Relaxed structures from a DFT study of a Si dangling bond (backed by three C) near the interface of SiO2 on 4H-SiC(11-20)

They can include metastable forms and reference structures, such as a clean host or a free molecule. Learned potentials proposed many of the starting structures, and made any amorphous part.

A reaction's end (C80FH5O57Si106), relaxed in r2SCAN:
249
Lattice="10.6618 0 0 0 10.0772 0 0.455 0.5969 26.1351" pbc="T T T"
C 8.106 2.121 0.519
Si 2.808 0.161 0.613
C 2.827 2.084 0.583
C 6.42 9.527 0.608
Si 8.121 0.219 0.706
Si 4.573 5.199 0.721
C 4.555 7.086 0.662
C 10.052 7.229 0.735
Si 6.345 7.632 0.657
C 1.089 9.52 0.75
Si 1.022 2.639 0.765
Si 6.333 2.731 0.766
C 0.934 4.536 0.771
C 6.337 4.604 0.81
Si 9.922 5.36 0.777
Si 1.177 7.676 0.882
Si 9.023 2.736 2.131
Si 0.128 0.178 2.218
Si 5.45 0.157 2.156
Si 3.7 2.675 2.182
C 3.686 4.559 2.239
C 7.272 7.115 2.216
Si 3.721 7.72 2.248
Si 9.049 7.778 2.227
C 3.676 9.624 2.191
C 9.016 9.665 2.223
C 5.464 2.045 2.255
C 0.122 2.062 2.258
C 9.029 4.627 2.262
Si 1.913 5.169 2.282
Si 7.251 5.231 2.301
C 1.984 7.04 2.367
Si 2.802 0.174 3.742
C 2.796 2.066 3.736
C 8.136 2.095 3.715
C 6.359 9.622 3.719
Si 8.13 0.202 3.752
Si 1.014 2.686 3.789
Si 6.353 2.689 3.778
C 1.018 4.568 3.813
C 6.351 4.579 3.808
Si 4.579 5.206 3.779
Si 9.912 5.219 3.8
C 4.613 7.106 3.773
C 9.917 7.121 3.778
Si 1.037 7.725 3.818
Si 6.381 7.738 3.759
C 1.029 9.615 3.759
Si 0.135 0.174 5.303
Si 5.466 0.173 5.279
C 0.13 2.064 5.321
C 5.465 2.066 5.31
Si 3.687 2.689 5.288
Si 9.019 2.699 5.287
C 3.689 4.579 5.315
C 9.021 4.586 5.326
Si 1.915 5.208 5.334
Si 7.244 5.214 5.331
C 1.924 7.104 5.344
C 7.255 7.11 5.306
Si 3.701 7.73 5.305
Si 9.026 7.74 5.311
C 3.69 9.618 5.288
C 9.015 9.631 5.295
Si 2.8 0.172 6.832
Si 8.129 0.178 6.835
C 2.797 2.067 6.83
C 8.128 2.072 6.833
Si 6.351 2.692 6.849
C 4.586 7.106 6.84
C 9.915 7.111 6.85
Si 6.361 7.733 6.839
C 1.022 9.621 6.846
C 6.353 9.621 6.827
Si 1.019 2.691 6.858
C 1.024 4.58 6.868
C 6.355 4.581 6.863
Si 4.58 5.211 6.851
Si 9.912 5.215 6.858
Si 1.03 7.732 6.865
C 5.461 2.068 8.386
C 10.79 2.07 8.402
Si 3.682 2.689 8.371
Si 9.014 2.694 8.381
C 3.691 4.578 8.389
C 9.023 4.583 8.39
Si 1.916 5.211 8.402
Si 7.247 5.213 8.394
C 1.92 7.107 8.397
C 7.251 7.108 8.378
Si 3.696 7.729 8.374
Si 9.026 7.734 8.384
C 3.686 9.617 8.374
C 9.015 9.623 8.377
Si 5.462 10.25 8.373
Si 10.791 10.253 8.387
C 2.788 2.062 9.901
C 8.121 2.069 9.921
Si 1.014 2.693 9.947
Si 6.345 2.691 9.93
C 1.029 4.58 9.942
C 6.361 4.58 9.935
Si 4.585 5.207 9.925
Si 9.916 5.213 9.922
C 4.591 7.101 9.9
C 9.922 7.108 9.92
Si 1.032 7.733 9.93
Si 6.366 7.731 9.912
C 1.013 9.625 9.93
C 6.346 9.62 9.915
Si 2.791 10.246 9.913
Si 8.123 10.251 9.915
Si 3.67 2.684 11.432
C 7.278 7.108 11.443
Si 3.704 7.716 11.429
C 5.445 2.07 11.467
C 10.774 2.083 11.511
Si 9.003 2.694 11.462
C 3.697 4.566 11.462
C 9.034 4.582 11.457
Si 1.929 5.212 11.478
Si 7.256 5.211 11.469
C 1.929 7.106 11.46
Si 9.049 7.738 11.458
C 3.677 9.607 11.454
C 9.005 9.625 11.453
Si 5.442 10.255 11.453
Si 10.781 10.261 11.474
C 2.739 2.039 12.916
C 4.648 7.041 12.903
C 8.084 2.051 12.994
Si 6.327 2.687 13.022
C 6.377 4.571 13.028
Si 4.598 5.163 13.008
Si 9.946 5.232 12.975
C 9.952 7.116 13.004
Si 1.07 7.745 13.008
Si 6.384 7.746 12.956
C 0.999 9.622 13.012
C 6.298 9.636 12.99
Si 2.764 10.239 12.986
Si 8.079 10.231 12.986
Si 1.019 2.726 13.063
C 1.079 4.622 13.052
Si 3.572 2.607 14.439
Si 8.972 2.732 14.447
Si 3.857 7.678 14.403
C 9.032 4.612 14.486
Si 7.282 5.307 14.51
C 2.07 7.203 14.532
C 7.263 7.164 14.499
Si 9.019 7.706 14.528
C 3.72 9.523 14.478
C 8.984 9.561 14.465
Si 10.691 10.219 14.512
C 10.721 2.038 14.588
C 5.362 2.051 14.551
C 3.726 4.509 14.594
Si 1.99 5.321 14.601
Si 5.456 10.233 14.599
H 8.493 9.938 15.37
H 2.866 2.116 15.634
O 4.75 7.28 15.747
O 5.578 2.76 15.803
O 0.959 5.057 15.831
O 3.009 9.471 15.792
O 6.229 9.453 15.821
O 6.423 5.083 15.889
Si 10.013 5.313 15.922
O 9.705 6.927 15.853
O 0.537 9.454 15.869
O 8.458 2.334 15.97
O 0.344 2.43 15.995
Si 5 4.301 15.993
Si 6.3 7.811 15.981
Si 1.735 8.369 15.959
H 3.716 10.359 16.82
Si 9.69 2.8 16.948
O 9.602 4.422 17.225
F 4.318 0.868 17.27
O 4.345 4.566 17.433
O 6.928 7.493 17.447
O 1.649 7.595 17.359
O 9.697 2.055 18.344
Si 7.153 8.137 18.934
Si 4.546 4.248 18.999
Si 1.74 7.804 18.961
O 8.609 8.867 18.978
O 3.327 8.044 19.19
O 5.857 9.088 19.162
O 4.056 2.768 19.337
O 0.635 8.933 19.348
O 6.111 4.351 19.369
O 3.644 10.388 19.828
Si 9.306 2.107 19.909
O 3.702 5.277 19.891
O 1.401 6.501 19.865
Si 4.417 9.011 19.89
Si 9.837 9.209 20.003
O 7.752 2.451 20.118
O 7.174 7.099 20.169
Si 3.294 1.762 20.311
O 1.709 2.042 20.251
O 9.679 0.659 20.473
Si 6.885 3.702 20.637
O 10.141 3.207 20.74
Si 2.45 5.697 20.815
Si 0.963 2.994 21.32
O 7.774 4.863 21.306
O 1.689 4.429 21.439
O 9.733 8.396 21.387
O 4.656 8.566 21.422
Si 7.187 6.335 21.596
O 5.841 3.251 21.762
O 3.683 1.886 21.873
O 3.037 6.579 22.044
O 5.679 6.288 22.201
Si 4.439 7.311 22.408
Si 5.015 2.242 22.689
O 8.12 6.995 22.741
O 0.986 2.291 22.79
Si 8.991 8.352 22.815
O 5.892 0.931 22.982
O 7.99 9.578 23.124
Si 7.189 0.664 23.912
O 8.078 2.027 23.924
O 4.433 7.866 23.923
O 10.137 8.283 23.964
O 4.594 2.936 24.073
O 10.046 3.78 24.058
Si 0.859 3.127 24.165
O 2.236 4.002 24.332
O 7.593 4.564 24.431
Si 8.644 3.305 24.742
Si 3.647 3.676 25.13
Si 3.97 8.347 25.38
Si 10.307 8.984 25.401
O 6.477 10.472 25.374
O 4.305 5.114 25.54
Si 7.768 5.8 25.498
O 7.448 7.424 25.461
O 0.975 9.956 25.522
O 3.877 9.988 25.476
O 9.155 10.12 25.522
O 0.762 2.45 25.638
H 6.022 2.882 25.742
O 9.377 5.661 25.677
O 2.479 7.744 25.702
H 1.916 5.531 26.036

A reaction's end (C80FH5O57Si106), relaxed in r2SCAN:
249
Lattice="10.6618 0 0 0 10.0772 0 0.455 0.5969 26.1351" pbc="T T T"
C 8.104 2.121 0.516
Si 2.804 0.164 0.618
C 2.821 2.086 0.588
C 6.419 9.527 0.607
Si 8.12 0.218 0.707
Si 4.573 5.195 0.714
C 4.552 7.085 0.652
C 10.05 7.229 0.735
Si 6.344 7.631 0.655
Si 1.019 2.643 0.773
Si 6.33 2.732 0.763
C 0.933 4.538 0.775
C 6.338 4.603 0.809
Si 9.921 5.359 0.78
C 1.086 9.521 0.752
Si 1.175 7.676 0.883
Si 9.021 2.737 2.134
Si 0.126 0.179 2.221
Si 5.449 0.157 2.156
Si 3.698 2.676 2.184
C 3.686 4.56 2.234
C 7.27 7.115 2.214
Si 3.72 7.72 2.245
Si 9.047 7.778 2.229
C 3.675 9.624 2.19
C 9.014 9.666 2.222
C 5.463 2.046 2.251
C 0.119 2.063 2.262
C 9.028 4.628 2.262
Si 1.913 5.17 2.285
Si 7.25 5.231 2.303
C 1.984 7.04 2.366
Si 2.802 0.174 3.745
C 2.795 2.067 3.737
C 8.134 2.095 3.716
C 6.358 9.623 3.718
Si 8.129 0.202 3.754
Si 1.013 2.687 3.794
Si 6.352 2.689 3.778
C 1.018 4.569 3.813
C 6.351 4.579 3.807
Si 4.579 5.206 3.778
Si 9.912 5.22 3.802
C 4.613 7.106 3.769
C 9.916 7.122 3.778
Si 1.037 7.727 3.82
Si 6.38 7.739 3.759
C 1.028 9.616 3.76
Si 0.135 0.175 5.307
Si 5.466 0.173 5.281
C 0.13 2.066 5.325
C 5.466 2.067 5.31
Si 3.687 2.69 5.291
Si 9.019 2.7 5.291
C 3.69 4.58 5.313
C 9.021 4.587 5.326
Si 1.915 5.209 5.335
Si 7.244 5.215 5.332
C 1.924 7.105 5.343
C 7.255 7.111 5.304
Si 3.701 7.73 5.305
Si 9.026 7.741 5.313
C 3.69 9.619 5.287
C 9.015 9.632 5.295
Si 2.801 0.173 6.835
Si 8.13 0.179 6.838
C 2.798 2.068 6.831
C 8.129 2.073 6.836
C 4.587 7.106 6.837
C 9.916 7.113 6.849
Si 6.361 7.734 6.839
C 1.022 9.623 6.848
C 6.354 9.622 6.826
Si 1.02 2.692 6.866
Si 6.352 2.693 6.852
C 1.025 4.581 6.866
C 6.356 4.582 6.862
Si 4.581 5.211 6.852
Si 9.913 5.216 6.859
Si 1.031 7.734 6.867
C 5.463 2.069 8.388
C 10.793 2.073 8.41
Si 3.683 2.69 8.377
Si 9.019 2.696 8.388
C 3.693 4.579 8.388
C 9.024 4.585 8.39
Si 1.918 5.211 8.401
Si 7.249 5.214 8.394
C 1.921 7.109 8.396
C 7.253 7.109 8.375
Si 3.697 7.729 8.374
Si 9.027 7.736 8.385
C 3.687 9.618 8.374
C 9.016 9.625 8.378
Si 5.463 10.252 8.374
Si 10.794 10.257 8.392
C 2.79 2.063 9.906
C 8.127 2.072 9.929
Si 6.352 2.692 9.933
C 1.033 4.582 9.937
C 6.364 4.581 9.933
Si 4.587 5.204 9.928
Si 9.921 5.214 9.921
C 4.594 7.098 9.896
C 9.924 7.111 9.919
Si 1.034 7.739 9.931
Si 6.367 7.732 9.91
C 1.013 9.629 9.933
C 6.349 9.622 9.913
Si 2.792 10.248 9.917
Si 8.126 10.255 9.917
Si 1.014 2.693 9.971
Si 3.676 2.673 11.441
C 7.279 7.112 11.44
Si 3.708 7.716 11.424
C 3.682 9.598 11.45
C 5.452 2.07 11.465
C 10.789 2.095 11.547
Si 9.02 2.696 11.473
C 3.7 4.562 11.467
C 9.036 4.584 11.455
Si 1.933 5.219 11.467
Si 7.261 5.212 11.464
C 1.934 7.111 11.455
Si 9.049 7.745 11.455
C 9.007 9.632 11.456
Si 5.442 10.256 11.45
Si 10.786 10.279 11.479
C 2.767 2.001 12.911
C 4.65 7.044 12.897
Si 6.377 7.754 12.947
C 8.071 2.056 13.011
Si 6.297 2.688 13.037
C 6.388 4.575 13.022
C 1.076 4.655 13.024
Si 4.614 5.171 13.006
Si 9.956 5.238 12.957
C 9.949 7.118 13
Si 1.077 7.732 13.012
C 1.001 9.61 13.009
C 6.296 9.643 12.99
Si 2.774 10.221 12.989
Si 8.072 10.234 12.985
Si 1.094 2.767 13.167
Si 8.944 2.749 14.449
Si 3.853 7.667 14.405
Si 3.448 2.679 14.476
C 9.042 4.619 14.485
Si 7.286 5.318 14.498
C 2.064 7.187 14.539
C 7.257 7.174 14.493
Si 9.009 7.708 14.511
C 3.716 9.503 14.483
C 8.976 9.554 14.463
Si 10.687 10.172 14.495
C 10.656 1.989 14.556
C 5.289 2.07 14.559
C 3.783 4.556 14.603
Si 2.001 5.288 14.599
Si 5.423 10.248 14.585
H 1.862 3.224 14.678
H 8.493 9.929 15.373
O 4.765 7.263 15.741
O 5.574 2.745 15.827
O 0.95 5.041 15.848
O 9.697 6.946 15.85
O 3.063 9.437 15.817
O 6.194 9.484 15.834
F 3.017 2.016 15.926
O 6.483 5.054 15.899
Si 10.013 5.346 15.904
O 0.565 9.471 15.867
O 8.443 2.361 15.996
Si 5.038 4.309 15.984
Si 6.294 7.836 15.969
Si 1.779 8.386 15.956
O 10.94 2.341 16.074
H 1.236 2.54 16.202
Si 9.553 2.867 17.043
O 9.595 4.47 17.238
O 1.636 7.593 17.349
O 4.389 4.614 17.426
O 6.952 7.508 17.425
O 9.602 2.106 18.412
Si 1.735 7.78 18.944
Si 7.171 8.13 18.916
Si 4.568 4.271 18.983
O 8.614 8.887 18.984
O 3.315 8.027 19.202
O 5.864 9.062 19.154
O 3.975 2.818 19.283
O 6.136 4.271 19.364
O 0.641 8.909 19.362
O 3.703 10.429 19.596
O 1.413 6.454 19.828
Si 4.405 9.023 19.845
O 3.779 5.325 19.897
Si 9.293 2.103 20.008
Si 9.846 9.194 20.014
O 7.209 7.077 20.139
Si 3.294 1.736 20.236
O 1.698 1.982 20.246
O 7.744 2.413 20.273
O 9.715 0.648 20.495
Si 6.854 3.688 20.694
O 10.169 3.207 20.783
Si 2.488 5.697 20.79
Si 1.008 2.971 21.325
O 7.732 4.864 21.343
O 1.776 4.386 21.394
O 9.733 8.378 21.392
O 4.583 8.658 21.409
Si 7.177 6.355 21.589
O 3.715 1.759 21.793
O 5.758 3.281 21.783
O 3.021 6.614 22.019
O 5.656 6.37 22.154
Si 4.409 7.378 22.382
Si 4.982 2.198 22.677
O 8.108 7.001 22.74
O 1.034 2.292 22.802
Si 8.992 8.348 22.822
O 5.912 0.929 22.97
O 8.001 9.584 23.118
Si 7.199 0.666 23.914
O 8.083 2.031 23.919
O 4.413 7.901 23.905
O 10.046 3.771 24.041
O 10.138 8.278 23.968
O 4.508 2.866 24.054
Si 0.863 3.134 24.172
O 2.223 4.031 24.345
O 7.596 4.565 24.429
Si 8.647 3.307 24.744
Si 3.634 3.667 25.131
Si 3.965 8.357 25.378
Si 10.305 8.983 25.406
O 6.479 10.473 25.37
O 4.325 5.094 25.525
Si 7.771 5.798 25.5
O 7.452 7.423 25.459
O 0.971 9.96 25.523
O 3.874 9.997 25.477
O 9.151 10.119 25.519
O 0.759 2.455 25.641
H 6.016 2.889 25.733
O 9.381 5.653 25.675
O 2.476 7.748 25.699
H 1.915 5.531 26.04

A reaction's end (C80FH5O57Si106), relaxed in r2SCAN:
249
Lattice="10.6618 0 0 0 10.0772 0 0.455 0.5969 26.1351" pbc="T T T"
C 8.1 2.123 0.519
Si 2.804 0.166 0.612
C 2.824 2.091 0.58
C 6.415 9.53 0.614
Si 8.116 0.223 0.708
Si 4.569 5.205 0.724
C 4.551 7.091 0.665
C 10.048 7.233 0.735
Si 6.341 7.635 0.66
C 1.085 9.524 0.749
Si 1.019 2.644 0.763
Si 6.328 2.735 0.769
C 0.93 4.541 0.772
C 6.333 4.607 0.812
Si 9.917 5.364 0.777
Si 1.173 7.68 0.881
Si 9.019 2.739 2.13
Si 0.124 0.181 2.217
Si 5.446 0.16 2.159
Si 3.696 2.678 2.181
C 3.683 4.562 2.24
C 7.27 7.117 2.218
Si 3.717 7.724 2.249
Si 9.046 7.781 2.228
C 3.672 9.627 2.191
C 9.012 9.668 2.224
C 5.46 2.047 2.257
C 0.119 2.065 2.256
C 9.026 4.63 2.262
Si 1.909 5.172 2.282
Si 7.248 5.233 2.303
C 1.981 7.043 2.366
Si 2.799 0.176 3.743
C 2.793 2.068 3.736
C 8.133 2.096 3.716
C 6.356 9.624 3.722
Si 8.127 0.203 3.753
Si 1.011 2.688 3.789
Si 6.35 2.69 3.78
C 1.016 4.57 3.813
C 6.348 4.581 3.809
Si 4.577 5.207 3.78
Si 9.909 5.221 3.8
C 4.611 7.108 3.773
C 9.914 7.123 3.779
Si 1.035 7.727 3.818
Si 6.379 7.74 3.761
C 1.026 9.617 3.759
Si 0.133 0.174 5.303
Si 5.464 0.173 5.281
C 0.128 2.065 5.321
C 5.463 2.066 5.313
Si 3.684 2.689 5.288
Si 9.017 2.7 5.287
C 3.687 4.58 5.315
C 9.019 4.587 5.326
Si 1.913 5.209 5.334
Si 7.243 5.215 5.331
C 1.922 7.105 5.344
C 7.253 7.111 5.306
Si 3.7 7.731 5.305
Si 9.024 7.74 5.311
C 3.688 9.619 5.288
C 9.013 9.631 5.295
Si 2.799 0.172 6.833
Si 8.128 0.177 6.836
C 2.796 2.067 6.83
C 8.127 2.072 6.833
C 4.586 7.105 6.84
C 9.915 7.111 6.85
Si 6.36 7.732 6.84
C 1.021 9.62 6.846
C 6.352 9.621 6.829
Si 1.018 2.691 6.858
Si 6.349 2.691 6.851
C 1.024 4.579 6.868
C 6.354 4.581 6.863
Si 4.58 5.21 6.851
Si 9.911 5.214 6.857
Si 1.029 7.732 6.865
C 5.46 2.066 8.391
C 10.789 2.068 8.401
Si 3.682 2.688 8.371
Si 9.014 2.693 8.381
C 3.691 4.577 8.388
C 9.023 4.581 8.389
Si 1.916 5.21 8.401
Si 7.247 5.211 8.393
C 1.92 7.106 8.397
C 7.251 7.107 8.377
Si 3.696 7.728 8.374
Si 9.026 7.733 8.384
C 3.686 9.616 8.374
C 9.015 9.622 8.377
Si 5.462 10.249 8.374
Si 10.792 10.252 8.386
C 2.789 2.06 9.901
C 8.121 2.067 9.921
Si 1.015 2.691 9.945
Si 6.346 2.688 9.936
C 1.031 4.578 9.941
C 6.361 4.577 9.932
Si 4.586 5.205 9.924
Si 9.918 5.21 9.921
C 4.592 7.099 9.899
C 9.923 7.106 9.919
Si 1.033 7.731 9.93
Si 6.367 7.729 9.912
C 1.014 9.622 9.929
C 6.347 9.619 9.917
Si 2.792 10.244 9.915
Si 8.124 10.249 9.916
Si 3.671 2.68 11.431
C 7.281 7.104 11.441
Si 3.705 7.713 11.428
C 5.446 2.066 11.482
C 10.775 2.08 11.507
Si 9.004 2.691 11.46
C 3.699 4.562 11.46
C 9.037 4.579 11.455
Si 1.932 5.209 11.477
Si 7.259 5.207 11.462
C 1.931 7.103 11.461
Si 9.052 7.735 11.459
C 3.679 9.603 11.456
C 9.007 9.622 11.453
Si 5.444 10.252 11.456
Si 10.783 10.258 11.471
C 2.739 2.033 12.911
C 4.649 7.038 12.902
C 8.085 2.046 12.993
Si 6.333 2.687 13.04
C 1.084 4.62 13.05
C 6.38 4.569 13.017
Si 4.6 5.159 13.004
Si 9.952 5.229 12.972
C 9.955 7.112 13.005
Si 1.073 7.741 13.012
Si 6.387 7.736 12.954
C 1 9.617 13.007
C 6.305 9.627 12.991
Si 2.765 10.232 12.989
Si 8.084 10.226 12.987
Si 1.019 2.722 13.057
Si 3.572 2.598 14.43
Si 8.977 2.726 14.441
Si 3.861 7.673 14.403
C 9.04 4.606 14.479
Si 7.29 5.293 14.495
C 2.078 7.202 14.539
C 7.263 7.153 14.499
Si 9.022 7.697 14.531
C 3.722 9.521 14.487
C 8.985 9.554 14.468
Si 10.695 10.212 14.508
C 5.357 2.034 14.572
C 10.722 2.031 14.575
C 3.729 4.497 14.588
Si 1.994 5.318 14.602
Si 5.457 10.215 14.588
H 8.498 9.933 15.374
H 2.856 2.101 15.618
O 4.758 7.256 15.74
O 0.964 5.055 15.832
O 3.048 9.479 15.818
O 6.2 9.45 15.845
O 5.454 2.684 15.892
O 6.439 4.99 15.855
Si 10.017 5.304 15.922
O 9.706 6.917 15.855
O 0.556 9.446 15.854
O 8.457 2.328 15.961
O 0.344 2.436 15.973
Si 4.986 4.282 15.996
Si 6.302 7.8 15.977
Si 1.764 8.376 15.972
Si 9.697 2.787 16.94
H 2.719 0.563 16.995
O 9.605 4.408 17.222
O 4.355 4.639 17.422
O 6.963 7.428 17.414
O 1.668 7.607 17.375
F 2.29 0.925 17.755
O 9.702 2.028 18.328
Si 7.166 8.058 18.911
Si 4.53 4.356 18.997
Si 1.702 7.871 18.974
O 8.58 8.851 18.966
O 5.85 8.964 19.106
O 3.23 8.275 19.256
O 0.559 8.95 19.335
O 3.86 2.961 19.353
O 6.098 4.334 19.362
O 4.077 0.515 19.813
Si 9.315 2.11 19.891
O 3.782 5.488 19.855
O 1.413 6.55 19.876
Si 4.463 9.065 19.911
Si 9.782 9.214 20.008
O 7.766 2.473 20.088
O 7.205 7.041 20.16
Si 3.315 1.802 20.304
O 1.704 1.871 20.299
O 9.617 0.66 20.486
Si 6.88 3.694 20.629
O 10.189 3.2 20.697
Si 2.481 5.73 20.787
Si 1.006 2.95 21.284
O 1.796 4.365 21.297
O 7.766 4.839 21.33
O 9.69 8.397 21.39
O 4.654 8.573 21.433
Si 7.187 6.315 21.607
O 5.834 3.226 21.739
O 3.648 1.937 21.887
O 3.026 6.572 22.068
O 5.672 6.289 22.196
Si 4.433 7.311 22.412
Si 4.996 2.25 22.691
O 0.985 2.322 22.785
O 8.108 6.985 22.756
Si 8.966 8.351 22.825
O 5.86 0.931 22.995
O 7.957 9.571 23.138
Si 7.163 0.667 23.918
O 8.058 2.028 23.924
O 4.435 7.866 23.927
O 10.122 8.289 23.964
O 4.599 2.964 24.073
O 10.031 3.784 24.058
Si 0.851 3.145 24.161
O 2.229 4.021 24.328
O 7.583 4.566 24.435
Si 8.631 3.304 24.741
Si 3.64 3.69 25.127
Si 3.967 8.35 25.382
Si 10.3 8.989 25.402
O 6.464 10.479 25.385
O 4.297 5.126 25.544
Si 7.762 5.803 25.5
O 7.443 7.427 25.464
O 0.97 9.961 25.521
O 3.871 9.991 25.475
O 9.149 10.124 25.524
O 0.76 2.46 25.632
H 6.015 2.886 25.745
O 9.372 5.665 25.677
O 2.475 7.747 25.701
H 1.912 5.536 26.038

A reaction's end (C80FH5O57Si106), relaxed in r2SCAN:
249
Lattice="10.6618 0 0 0 10.0772 0 0.455 0.5969 26.1351" pbc="T T T"
C 8.101 2.121 0.517
Si 2.802 0.164 0.618
C 2.821 2.085 0.584
C 6.417 9.526 0.609
Si 8.118 0.219 0.707
Si 4.569 5.194 0.713
C 4.55 7.085 0.655
C 10.048 7.229 0.735
Si 6.341 7.631 0.656
Si 1.017 2.641 0.765
Si 6.328 2.732 0.762
C 0.931 4.538 0.773
C 6.335 4.604 0.809
Si 9.919 5.36 0.778
C 1.084 9.521 0.752
Si 1.173 7.677 0.882
Si 9.018 2.737 2.131
Si 0.124 0.18 2.22
Si 5.446 0.158 2.157
Si 3.695 2.676 2.183
C 3.683 4.56 2.235
C 7.268 7.116 2.216
Si 3.717 7.72 2.246
Si 9.044 7.779 2.228
C 3.673 9.624 2.193
C 9.012 9.666 2.224
C 5.46 2.046 2.253
C 0.117 2.064 2.258
C 9.025 4.629 2.262
Si 1.909 5.17 2.283
Si 7.247 5.232 2.301
C 1.981 7.041 2.367
Si 2.799 0.175 3.746
C 2.792 2.068 3.739
C 8.131 2.096 3.716
C 6.355 9.624 3.721
Si 8.126 0.203 3.754
Si 1.01 2.688 3.791
Si 6.349 2.69 3.778
C 1.015 4.57 3.813
C 6.347 4.58 3.808
Si 4.575 5.207 3.778
Si 9.908 5.221 3.801
C 4.609 7.107 3.772
C 9.913 7.123 3.779
Si 1.034 7.727 3.819
Si 6.377 7.74 3.76
C 1.025 9.617 3.761
Si 0.132 0.176 5.306
Si 5.462 0.175 5.283
C 0.127 2.067 5.323
C 5.462 2.068 5.312
Si 3.683 2.691 5.293
Si 9.015 2.701 5.289
C 3.686 4.582 5.315
C 9.017 4.589 5.327
Si 1.911 5.211 5.335
Si 7.24 5.217 5.331
C 1.92 7.107 5.344
C 7.251 7.113 5.306
Si 3.698 7.732 5.307
Si 9.022 7.742 5.312
C 3.686 9.621 5.293
C 9.011 9.633 5.297
Si 2.797 0.176 6.84
Si 8.126 0.181 6.839
C 2.794 2.071 6.839
C 8.124 2.075 6.835
C 4.583 7.109 6.842
Si 6.358 7.736 6.841
C 1.019 9.624 6.849
C 6.349 9.624 6.831
Si 1.016 2.694 6.862
Si 6.347 2.695 6.852
C 1.022 4.583 6.869
C 6.352 4.585 6.864
Si 4.577 5.214 6.853
Si 9.909 5.218 6.858
C 9.912 7.115 6.85
Si 1.027 7.735 6.867
C 5.457 2.072 8.392
C 10.787 2.074 8.405
Si 3.679 2.693 8.384
Si 9.011 2.698 8.383
C 3.689 4.582 8.391
C 9.02 4.587 8.39
Si 1.914 5.215 8.402
Si 7.245 5.218 8.395
C 1.918 7.111 8.398
C 7.249 7.113 8.378
Si 3.693 7.734 8.377
Si 9.024 7.738 8.386
C 3.682 9.623 8.384
C 9.012 9.627 8.38
Si 5.458 10.254 8.379
Si 10.789 10.257 8.391
C 2.783 2.068 9.924
C 8.118 2.074 9.924
Si 6.341 2.697 9.935
C 1.029 4.585 9.942
C 6.359 4.586 9.935
Si 4.583 5.213 9.926
Si 9.917 5.218 9.921
C 4.589 7.109 9.902
C 9.922 7.112 9.919
Si 1.031 7.737 9.931
Si 6.365 7.737 9.914
C 1.01 9.628 9.934
C 6.342 9.627 9.922
Si 2.787 10.251 9.931
Si 8.121 10.255 9.921
Si 1.01 2.698 9.953
C 7.281 7.114 11.441
Si 3.703 7.728 11.433
C 5.436 2.076 11.475
C 10.775 2.084 11.513
Si 3.663 2.692 11.458
Si 9.003 2.698 11.463
C 3.698 4.573 11.465
C 9.037 4.586 11.454
Si 1.93 5.217 11.478
Si 7.261 5.217 11.466
C 1.93 7.11 11.46
Si 9.051 7.743 11.46
C 3.67 9.619 11.478
C 9.003 9.63 11.458
Si 5.437 10.261 11.463
Si 10.781 10.261 11.48
C 4.657 7.056 12.895
C 2.74 2.052 12.987
C 8.074 2.056 12.986
Si 6.329 2.693 13.02
C 1.081 4.621 13.048
C 6.385 4.579 13.022
Si 4.615 5.189 12.993
Si 9.95 5.237 12.972
C 9.955 7.119 13.003
Si 1.073 7.745 13.011
Si 6.388 7.757 12.952
C 0.994 9.622 13.014
C 6.299 9.644 12.998
Si 2.76 10.235 13.036
Si 8.081 10.236 12.994
Si 0.997 2.73 13.074
Si 3.629 2.69 14.444
Si 8.934 2.745 14.446
Si 3.866 7.662 14.409
C 9.032 4.619 14.476
Si 7.295 5.322 14.498
C 2.08 7.181 14.52
C 7.268 7.177 14.491
Si 9.025 7.71 14.53
C 3.723 9.495 14.52
C 8.981 9.563 14.472
Si 10.698 10.203 14.534
C 10.654 2.041 14.582
C 5.373 2.056 14.567
C 3.768 4.552 14.576
Si 1.997 5.316 14.593
Si 5.448 10.225 14.604
H 1.775 1.1 14.932
H 8.487 9.933 15.378
H 2.051 0.711 15.497
O 4.776 7.239 15.735
O 5.612 2.764 15.823
O 0.961 5.039 15.818
F 3.035 2.434 15.913
O 6.468 5.081 15.889
Si 10.015 5.308 15.914
O 9.7 6.917 15.851
O 0.51 9.336 15.858
O 3.081 9.36 15.868
O 6.202 9.461 15.852
O 8.396 2.359 15.965
O 10.936 2.427 15.993
Si 5.037 4.323 15.996
Si 6.306 7.809 15.977
Si 1.761 8.313 15.972
Si 9.63 2.812 16.947
O 9.584 4.433 17.221
O 4.395 4.628 17.433
O 1.644 7.517 17.361
O 6.955 7.48 17.431
O 9.621 2.069 18.346
Si 7.171 8.112 18.92
Si 4.568 4.271 18.991
Si 1.729 7.755 18.955
O 8.609 8.872 18.977
O 5.858 9.038 19.146
O 3.306 8.021 19.203
O 4.002 2.807 19.28
O 0.633 8.892 19.338
O 6.134 4.299 19.371
O 3.716 10.42 19.607
Si 4.404 9.008 19.847
Si 9.309 2.103 19.927
O 3.762 5.313 19.903
O 1.404 6.452 19.865
Si 9.844 9.198 19.997
O 7.209 7.07 20.15
Si 3.305 1.733 20.234
O 1.712 1.974 20.244
O 7.76 2.423 20.212
O 9.714 0.653 20.462
O 10.177 3.2 20.73
Si 6.876 3.684 20.674
Si 2.481 5.682 20.811
Si 0.998 2.959 21.308
O 7.749 4.854 21.345
O 1.77 4.373 21.412
O 9.735 8.392 21.385
O 4.588 8.635 21.408
Si 7.188 6.342 21.595
O 3.721 1.769 21.794
O 5.793 3.258 21.771
O 3.03 6.591 22.039
O 5.67 6.355 22.171
Si 4.418 7.36 22.389
Si 4.995 2.199 22.67
O 8.123 6.996 22.741
O 1.011 2.284 22.791
Si 8.998 8.35 22.815
O 5.906 0.918 22.977
O 8.001 9.578 23.124
Si 7.197 0.66 23.915
O 8.078 2.027 23.923
O 4.42 7.896 23.909
O 4.524 2.88 24.045
O 10.042 3.773 24.043
O 10.142 8.281 23.964
Si 0.858 3.127 24.161
O 2.222 4.018 24.338
O 7.592 4.564 24.43
Si 8.644 3.305 24.74
Si 3.636 3.665 25.122
Si 3.965 8.356 25.377
Si 10.305 8.984 25.402
O 6.477 10.471 25.373
O 4.318 5.095 25.526
Si 7.767 5.799 25.498
O 7.449 7.423 25.461
O 0.971 9.96 25.524
O 3.873 9.995 25.48
O 9.151 10.118 25.521
O 0.756 2.453 25.636
H 6.013 2.886 25.735
O 9.377 5.656 25.675
O 2.475 7.748 25.7
H 1.913 5.531 26.037
